{"formula": "substitutional Ru on Si sites at the (103)[010] symmetric tilt grain boundary of C11b-WSi₂", "case": "A = 1.00 nm² per solute", "xc": "RPBE", "remark": "not checked against measurements; the solute relaxes over 1 Å off that site", "segregation energy from a substitutional site in bulk WSi2 (negative if bound) (most stable site) [eV]": -1.76}
{"formula": "ruthenium substituted on an W site at the coincidence interface of tetragonal WSi₂(110) with Si-terminated 3C-polytype SiC(111)", "case": "substitution at the most compressed W site, coverage one solute per 0.71 nm², 4 and 9 surface cells matched, relative rotation 0.2°, SiC strained -1.7% and -2.5%", "xc": "r²SCAN", "remark": "not checked against measurements; an idealized interface, with no sites tried inside the SiC", "segregation energy from a substitutional site in bulk WSi2 (negative if bound) [eV]": -2.21}
{"formula": "B on the Si site at the coincidence interface between tetragonal WSi₂(110) and Ti-terminated TiN(111)", "case": "substitutional at the most loosely packed Si site, 0.71 nm² per solute, 4:9 supercell matching, rotation 0.2°, in-plane strain in TiN of 1.2% and 0.4%", "xc": "r²SCAN", "remark": "not checked against measurements; an idealized interface, with no sites tried inside the TiN", "segregation energy from a substitutional site in bulk WSi2 (negative if bound) [eV]": -0.04}